First-principles data

formula, case, theory, remark, core-level In 3d binding-energy shift (relative to its element's mean in the defect-free film) [eV]
amorphous InGaZnO4 (cooled at 270 K/ps), "In atom (with a share of the trapped electrons; neighbours O at 2.09, 2.13 and 2.36 Å; nearest metal In at 2.74 Å; 2.5 Å from the defect) at an O vacancy holding one H (charge -1; as H on metal; the missing O was bonded to 2 In and 2 Zn; nearest metals Zn at 1.9 Å, In at 2.0 Å, In at 2.5 Å, Zn at 2.8 Å and In at 3.5 Å)", LAK ΔSCF on r2SCAN geometries, "not checked against measurements; a learned potential made the glass; metals trap two of the electrons, and in HSE06 such forms are almost never as stable as charge +1; includes a lasting rearrangement of the glass; without the cell's charged background, about 0.2 eV higher per unit of positive charge", -0.05